Computed values

Hf3PtS4Se4 (space group Cm)
functional: r²SCAN+rVV10
calculated max. energy gap near EF: 0.892 eV
calculated energy gap between occupied and unoccupied states: 0.892 eV

InGa2B2Sb5 (space group R3m), (11-20) surface, 6.1 Å film
functional: r²SCAN
near-Fermi-level density of states (DOS, window half-width ≈ 0.2 eV): 0.119 states/eV per atom